Simulation summary

ordered PbSe₀.₅Te₀.₅ (P4̄m2) / DFT-PBE (remark: doubtful: it includes the strain energy of another functional's geometry) / ΔHf -0.29 eV per atom